Computed values

formula & case & theory & remark & stable defect charge at E_F − E_V = 0, with E_V that of a-InGa3Zn2O8 [e] \\
\hline
oxygen-vacancy–nitrogen complex near the interface of an amorphous Al2O3 film on amorphous InGa3Zn2O8 & a-Al2O3 side of interface 1, d = 0.7 Å & HSE06 & one site in one model; shallow levels aren't counted; the passivant doesn't stay bonded at the defect; includes a wider rearrangement of the stack; a more oxidized form may be more stable; a charge that is stable in HSE06 wasn't tried in r2SCAN & 5 \\